Calculated properties

We ran r²SCAN+rVV10 on the reaction SiH2Cl2(g) → SiHCl2* + H* (dissociative adsorption) at the two atoms of one dimer (bare Si and bare Si) on clean Ge(001)-2×1 whose outermost atomic layer is Si (2.56 nm² cell) (remark: this method missed its lab check on barriers) and found that its activation barrier (from the adsorbed state) is 0.18 eV, its transition-state energy (relative to the separated reactants) is -0.25 eV, its reverse barrier is 2.15 eV and its overall barrier (largest rise from any state to a later one) is 0.18 eV.

When an O atom (bonded to 1 In, 1 Ga and 2 Zn; 3.09 Å from the defect) at an O vacancy holding two H (charge 0; as two H on metals; the missing O was bonded to 1 In, 1 Ga and 2 Zn; nearest metals Ga at 1.9 Å, Zn at 2.2 Å, In at 2.4 Å, Zn at 2.5 Å and Ga at 3.5 Å) in amorphous InGaZnO₄ quenched at 3 K/ps is calculated with r2SCAN (remark: such values missed their lab check; a learned potential made the glass), the quadrupole coupling C_Q of ¹⁷O is 2.44 MHz and the field-gradient asymmetry η is 0.69.

When the band of the antisymmetric C-H stretch of CH3 bonded to Si (2 modes per cell) at the reacting site after the step SiH3CH3(g) → SiH2CH3* + H* (at the two atoms of one dimer (bare Si and bare Si)) on clean Si(001)-2×1 (2.4 nm² cell) is calculated with r²SCAN+rVV10 (remark: not checked against measurements; this method's intensities are noisy on Si and Ge, and weak ones by twofold or more; the product may have lower forms), the infrared intensity (per cell, field normal to the surface) is 4.7 km/mol.

When a surface Hf atom (bonded to 4 O and 4 F; 2.4 Å below the adsorbate-free surface's top heavy atom) beside reacted AlMe3 (split into CH3Al (on F) and C2H6 (with no bond to the surface)) on fluorinated monoclinic HfO2(-111), with 18.3 F per nm² (coverage 0.76 per nm²) is calculated with HSE06 ΔSCF on r²SCAN+rVV10 geometries (remark: its lab check passed, but had no case like this; the surface is metastable, as it has a lower form; its calibration, in a metal, may not carry over; other products may be lower; less sure, as electrons probably drifted into a level that the hole pulls down; less sure for a transition metal in a compound), the core-level Hf 4f7/2 binding energy (from the vacuum level of the adsorbate-free surface, calibrated to one measured line) is 22.88 eV.